Calculations on a 2D slab of ZrSn₂S₆ (P3̄1m, no. 162) (layer count 2) with rVV10 yield an orientationally averaged effective hole mass (harmonic average) of 1.993 m0. Calculations on magnesium orthogermanate (P3̄m1, no. 164) with r2SCAN yield an orientationally averaged effective hole mass (harmonic average) of 8.736 m0, an arithmetic mean of the Voigt and Reuss shear moduli of 68.43 GPa, a polycrystalline Young's modulus (Hill) of 172.4 GPa, an elastic stiffness constant C11 of 182.3 GPa, an elastic stiffness constant C12 of 75.52 GPa and an elastic stiffness constant C13 of 62.10 GPa. When Mg2GeO4 (spinel, Fd-3m) is measured, the shear modulus is 110 GPa (single crystal, 298 K). With r2SCAN, we obtain for CaYCuTe₃ (P2₁/m, no. 11) an orientationally averaged effective hole mass (harmonic average) of 0.509 m0. With r2SCAN, we obtain for Cd6MgZnS8 (Pm) an orientationally averaged effective hole mass (harmonic average) of 0.429 m0. With PBEsol, we obtain for Ba2Al3GaSe8 (Pm) an orientationally averaged effective hole mass (harmonic average) of 0.803 m0, an arithmetic mean of the Voigt and Reuss shear moduli of 17.11 GPa, a polycrystalline Young's modulus (Hill) of 43.29 GPa, a highest zone-center phonon frequency of the computed cell of 421.0 cm^-1, an energy relative to the composition-weighted average of BaGa₂Se₄ and BaAl₂Se₄ in their Cccm forms of 0.636 meV atom⁻¹ and a ν_H of 0.265. Calculations on Ag4Zn2TiGeSe8 (C2) with PBEsol (remark: doubtful) yield an orientationally averaged effective hole mass (harmonic average) of 0.947 m0. With rev-vdW-DF2, we obtain for B3N2P (I-4m2) (remark: doubtful) an orientationally averaged effective hole mass (harmonic average) of 0.299 m0. Calculations on RbAuS₂ (P4/mbm, no. 127) with HLE17 (remark: doubtful) yield an orientationally averaged effective hole mass (harmonic average) of 1.452 m0. With TASK, we obtain for Ba₂Au₄SiGeS₄Se₄ (P2, no. 3) an orientationally averaged effective hole mass (harmonic average) of 0.591 m0 and a median energy of optical transitions of 6.475 eV. With PBEsol+D3, we obtain for Cs₃KLi₂Sb₂ (Pm, no. 6) an orientationally averaged effective hole mass (harmonic average) of 2.862 m0. Calculations on nickel(III) phosphate (I4₁md, no. 109) with WC (remark: doubtful) yield an orientationally averaged effective hole mass (harmonic average) of 2.392 m0. With rVV10, we obtain for a 2D slab of ZrSSe (Pmn2₁, no. 31) (layer count 2) an orientationally averaged effective hole mass (harmonic average) of 0.223 m0. With HISS, we obtain for Sr2SiO4 (Fddd) (remark: doubtful) an orientationally averaged effective hole mass (harmonic average) of 2.073 m0. Calculations on a 2D slab of In₆TeS₃Se₂ (Cm, no. 8) (1-layer-thick film) with rev-vdW-DF2 yield an orientationally averaged effective hole mass (harmonic average) of 0.277 m0. Calculations on a sheet of Au2BrI (P42cm) (2 layers) with optB88-vdW yield an orientationally averaged effective hole mass (harmonic average) of 0.492 m0. With r2SCAN+rVV10, we obtain for YLuS₃ (Cmcm, no. 63) an orientationally averaged effective hole mass (harmonic average) of 0.615 m0. With optB88-vdW, we obtain for MgLi2SiSe2S2 (C2) an orientationally averaged effective hole mass (harmonic average) of 1.391 m0, an arithmetic mean of the Voigt and Reuss shear moduli of 17.50 GPa, a polycrystalline Young's modulus (Hill) of 45.98 GPa, a highest zone-center phonon frequency of the computed cell of 498.9 cm^-1, an energy relative to the composition-weighted average of MgLi₂SiS₄ and MgLi₂SiSe₄ in their I4̄2m forms of 1.948 meV atom⁻¹ and a ν_H of 0.314. Calculations on Cd₂MgZnO₄ (P1, no. 1) with mBJ yield an orientationally averaged effective hole mass (harmonic average) of 1.316 m0. Calculations on ordered In₀.₂Al₀.₈Sb (I4̄m2, no. 119) with PBEsol yield an orientationally averaged effective hole mass (harmonic average) of 0.150 m0, an arithmetic mean of the Voigt and Reuss shear moduli of 27.10 GPa, a polycrystalline Young's modulus (Hill) of 69.17 GPa, an elastic stiffness constant C11 of 93.03 GPa and an elastic stiffness constant C12 of 22.94 GPa. With PBEsol, we obtain for RbAlSbH (R3m, no. 160) (remark: doubtful) an orientationally averaged effective hole mass (harmonic average) of 0.271 m0. With r2SCAN, we obtain for Cs4Li3AgTi2Te8 (C2) an orientationally averaged effective hole mass (harmonic average) of 0.767 m0. Calculations on KRbSn₂S₃ (R3̄m, no. 166) with SCAN (remark: doubtful) yield an orientationally averaged effective hole mass (harmonic average) of 0.329 m0. Calculations on CsH₂I (Pmmn, no. 59) with OFR2 (remark: doubtful) yield an orientationally averaged effective hole mass (harmonic average) of 2.350 m0. With r2SCAN, we obtain for SrCaIn₂Al₂Te₄Se₄ (P2, no. 3) an orientationally averaged effective hole mass (harmonic average) of 0.746 m0 and an energy relative to the composition-weighted average of SrCaIn₂Al₂Te₈ and SrCaIn₂Al₂Se₈ in their P422 forms of 20.27 meV atom⁻¹.